First-principles data

[HSE06 on r2SCAN geometries] Ga2O3 in the amorphous phase, O atom (bonded to 3 Ga at 1.84 to 2.10 Å), sample 8, generated by quenching, no defect introduced (remark: such values missed their lab check; a learned potential made the glass): electric quadrupole coupling constant C_Q of the O-17 nucleus = 5.37 MHz
[r2SCAN on r2SCAN+rVV10 geometries] amorphous Ta2O5 surface with OH at an areal density of 4.7 nm⁻², Ti atom (in Cl3Ti; bonded to 3 Cl, and to 3 O of the surface) of the adsorbed product of the step O-H* + TiCl4 → O-TiCl3* + HCl, areal coverage of 0.79 per square nanometer (remark: one small patch, and a learned potential made the glass; the surface is metastable, as it has a lower form; the product may have lower forms; less sure, as electrons probably drifted into a level that the hole pulls down): Ti Bader charge (core-hole state, incl. hole charge) = 1.91 e, adsorbate Bader electron gain in the core-hole state (overstates charge transfer) = 0.55
[r2SCAN ΔSCF on r2SCAN+rVV10 geometries] fluorinated monoclinic HfO2(001), with 7.6 bridging F per nm², surface Hf atom (bonded to 4 O and 2 F, and to F of the adsorbate; 1.1 Å below the adsorbate-free surface's top heavy atom) beside intact adsorbed CF4, coverage 0.95 per nm² (remark: its lab check passed, but had no case like this; one of several forms of this termination; the surface is metastable, as it has a lower form; less sure for a transition metal in a compound): Hf 4f7/2 CLS relative to the substrate component = 0.23 eV, initial-state Hf 4f7/2 chemical shift referenced to the substrate signal = -0.10 eV, ΔBE_final(Hf 4f7/2) vs. substrate peak = 0.33 eV
[r2SCAN-D4//ωB97X-D3(BJ)] the reactant complex of the gas-phase protolysis InCl3 + PH3 → In(PH2)Cl2 + HCl, singlet (remark: not checked against measurements): H(298 K) − ΣH(free reactants, 298 K) = -69.2 kJ mol⁻¹
[PBEsol ΔSCF on r2SCAN+rVV10 geometries] amorphous Si3N4 with 4.3 NH2 and 4.3 NH per nm², C atom (in a molecule with no bond to the surface; bonded to 3 C and Ru; one of 2 alike) of intact adsorbed Ru(EtCp)2, coverage 0.86 per nm² (remark: its lab check passed, but had no case like this; one small patch, and a learned potential made the glass; the surface is metastable, as it has a lower form): C 1s BE (vs. E_vac of the adsorbate-free surface, one-point calibration to experiment) = 289.12 eV
[binary-encounter-Bethe (BEB) theory on G0W0 levels//ωB97X-D3(BJ)] gaseous SnH(SiH3), name: hydrido(silyl)tin (remark: not checked against measurements): total electron-impact ionization cross section at 10 eV = 0.547 Å², total electron-impact ionization cross section at 12 eV = 1.58 Å², total electron-impact ionization cross section at 15 eV = 3.49 Å², total electron-impact ionization cross section at 20 eV = 6.30 Å², total electron-impact ionization cross section at 30 eV = 9.32 Å², total electron-impact ionization cross section at 50 eV = 10.6 Å²
[r2SCAN ΔSCF on r2SCAN+rVV10 geometries] hydroxylated wurtzite ZnO(0001), with 5.6 bridging OH per nm², surface O atom (bonded to Zn, and to C of the adsorbate; accepting an H bond from O; 0.7 Å above the adsorbate-free surface's top heavy atom) beside reacted HCOOH (split into OH (on Zn) and CHO (on O and Zn)), coverage 0.92 per nm² (remark: the slab has an unscreened polarization field; the slab's own field lowers the top's lines by roughly 0.2 eV against the substrate's; other products may be lower): O 1s BE (vs. E_vac of the adsorbate-free surface, one-point calibration to experiment) = 535.69 eV, O 1s CLS relative to the substrate component = 2.41 eV, initial-state O 1s chemical shift referenced to the substrate signal = 1.15 eV
[rev-vdW-DF2] pristine Ir(111), band of the C-H stretch of CH bonded to two C and Pt (2 modes per cell) at the reacting site after the step Pt(MeCp)Me3 → C9H15Pt* + H* (Pt(MeCp)Me3 dissociates at a C-H bond of the ring's methyl), 1.0 nm² per periodic cell (remark: not checked against measurements; the product may have lower forms): infrared intensity I⊥ (per cell, field perpendicular to the surface plane) = 0.1 km/mol
[DFT-r2SCAN] a-In–Ga–Zn–O with cation ratio In:Ga:Zn = 2:1:3, Zn atom (bonded to 4 O; 3.77 Å from the defect) at an O vacancy with one H 3.7 Å away (charge +1; as H on metal; the missing O was bonded to 3 In and 2 Zn; the metals nearest to the vacant site are Zn at 2.2 Å, In at 2.2 Å, In at 2.3 Å, In at 2.5 Å and Zn at 2.5 Å) (remark: such values missed their lab check; a learned potential made the glass): ⁶⁷Zn quadrupolar coupling constant C_Q = -17.6 MHz, quadrupolar asymmetry parameter ηQ = 0.41
[DFT-r2SCAN] O diffusion along the coincidence interface of Ir(111) with TiN(001), matched at 16:11 surface cells, rotated by 4.3°, TiN strained by 3.6% and 0.3% (remark: this method missed its lab check; an idealized interface): diffusion barrier of interstitial O along [-101] = 1.58 eV, diffusion barrier of interstitial O along [1-21] = 1.58 eV
[r2SCAN+rVV10] MFM capacitor at V = 0 (film: Pca21 HfO2 (001), both electrodes: Mo (110)), 8 cation planes thick, bcc Mo strained to fit the film, abrupt single-domain model, polarization counted from cubic fluorite, with 1/2 O added for each outermost cation at its top interface, polarized toward the top interface (remark: not checked against measurements): ΔΦBn (top interface, vs. stoichiometric interface) = -0.71 eV
[RPBE//rev-vdW-DF2] the reaction Al(N(CH3)2)2* + RuCl2(CO)3* → Al(N(CH3)2)2Cl* + RuCl(CO)3* on Al/Ru-terminated RuAl(110) (remark: this method puts whole depositions too far uphill): reaction energy with each species adsorbed separately = -1.06 eV